According to GAM, CdMg2BN3 (P63/mmc) has a volume of 14.4 Å3/atom. According to r²SCAN, CdRh3 (P63/mmc) has a volumetric mass density of 11.66 g cm⁻³, an average distance from each atom to its closest neighbor of 2.715 angstrom, a cell length a of 5.531 angstrom, a lattice parameter c of 4.529 angstrom and a Cd-site bond length averaged over the 12 nearest neighbours of 2.779 angstrom. At the WC level, CuMoNbTi (F-43m) shows a calculated VBM–CBM gap of 0.00 eV. At the MACE-MPA-0 (machine-learned potential) level, ZrLa2MgO6 (C2/m) shows a volume of 13.6 Å3/atom. According to r2SCAN+SOC, ZnPdLaGe2 (I-4m2) has a volume of 19.3 Å3/atom. According to r²SCAN, NiHfSc (P4/nmm) (lattice fixed to that of YHfNi) has an average distance from each atom to its closest neighbor of 2.603 angstrom and an avg. 1NN shell distance (Sc site) of 2.600 angstrom. At the r²SCAN level, ordered K0.5Rb0.5BiS2 (C2) shows a hole effective mass (harmonic mean over directions) of 2.100 m_e. At the r²SCAN level, CoIrTiGe (I-4m2) (-1% uniaxial strain parallel to [001]) shows an average lateral strain of 0.327 %.